Calculated properties

r2SCAN+rVV10 predicts that HfGeSb6Te12 (space group P3m1) has a shear modulus μ of 18 GPa and an E-modulus of 45 GPa.